DFT results

compound; space group; method; ΔH_mix from the P63/mmc end members Si and Ge [meV/atom]
wurtzite SiGe; P63mc; GFN1-xTB (tight binding); -50.06
Si7Ge; Cm; r2SCAN; 4.572